Calculated properties

| Crystal | Symmetry | Theory | Calculated smallest valence-to-conduction band gap at the same k-point [eV] |
|---|---|---|---|
| Ga2In2N5Sc | Immm | PBEsol | 1.021 |
| C2Cl4N3P | Cmcm | evGW0@r²SCAN | 6.753 |